Computed values

theta-Al2O3, Pt diffusing interstitially, path: the lowest for long-range travel along one line, charge +2 | r2SCAN (remark: a rival form or path lies close; not checked against measurements) | E_m(ΔV/V_0 = -1.5%, hydrostatic strain) 1.073 eV | E_m(ΔV/V_0 = +1.5%, hydrostatic strain) 1.160 eV | hopping barrier for (001) biaxial strain of +2% 1.381 eV | diffusion barrier under uniaxial [100] loading, strain -1% 1.245 eV | diffusion barrier under uniaxial [100] loading, strain +1% 0.996 eV
quartz-type GeO2, Hf diffusing interstitially, path: the lowest for long-range travel along one line, charge +4 | r2SCAN (remark: a rival form or path lies close; not checked against measurements) | E_m(ΔV/V_0 = -1.5%, hydrostatic strain) 1.080 eV | E_m(ΔV/V_0 = +1.5%, hydrostatic strain) 1.033 eV | hopping barrier for (001) biaxial strain of -2% 1.171 eV | hopping barrier for (001) biaxial strain of +2% 0.913 eV | activation energy for migration in the most favorable orientation, uniaxially stressed along [100] to -1% strain 1.058 eV | activation energy for migration in the most favorable orientation, uniaxially stressed along [100] to +1% strain 1.020 eV
fluorite CaF2, V(Ca)-mediated Na(Ca) diffusion, path: the lowest for long-range travel, charge -3 | r2SCAN (remark: the pair may not be bound; a rival form or path lies close; not checked against measurements) | E_m(ΔV/V_0 = -1.5%, hydrostatic strain) 2.089 eV | E_m(ΔV/V_0 = +1.5%, hydrostatic strain) 1.920 eV | lowest migration barrier over all orientations under -2% biaxial strain in the (001) plane 1.977 eV | lowest migration barrier over all orientations under +2% biaxial strain in the (001) plane 1.694 eV | activation energy for migration in the most favorable orientation, uniaxially stressed along [110] to -1% strain 1.946 eV | activation energy for migration in the most favorable orientation, uniaxially stressed along [110] to +1% strain 1.946 eV
MgO, V(O)-mediated S(O) diffusion, path: the lowest for long-range travel, charge 0 | r2SCAN (remark: a rival form or path lies close; a doubtful electronic state; not checked against measurements) | E_m(ΔV/V_0 = -1.5%, hydrostatic strain) 5.118 eV | E_m(ΔV/V_0 = +1.5%, hydrostatic strain) 4.860 eV | lowest migration barrier over all orientations under -2% biaxial strain in the (001) plane 5.028 eV | lowest migration barrier over all orientations under +2% biaxial strain in the (001) plane 4.556 eV | activation energy for migration in the most favorable orientation, uniaxially stressed along [110] to -1% strain 4.977 eV | activation energy for migration in the most favorable orientation, uniaxially stressed along [110] to +1% strain 4.782 eV
InP, Ga diffusing interstitially, path: the lowest for long-range travel, charge +1 | r2SCAN (remark: this method missed its lab check) | E_m(ΔV/V_0 = -1.5%, hydrostatic strain) 1.116 eV | E_m(ΔV/V_0 = +1.5%, hydrostatic strain) 1.081 eV | lowest migration barrier over all orientations under -2% biaxial strain in the (001) plane 1.110 eV | lowest migration barrier over all orientations under +2% biaxial strain in the (001) plane 1.069 eV | activation energy for migration in the most favorable orientation, uniaxially stressed along [110] to -1% strain 1.071 eV | activation energy for migration in the most favorable orientation, uniaxially stressed along [110] to +1% strain 1.059 eV